Computed values

Task: estimate the r2SCAN meta-GGA result for Ta substitutional for Si at the C11b MoSi2 (211) twin boundary (Si substitutional site, 2.5 Å off the boundary plane, 1 solute/0.85 nm²) (remark: not checked against measurements).
Answer: segregation energy from a substitutional site in bulk MoSi2 (negative if bound) -0.94 eV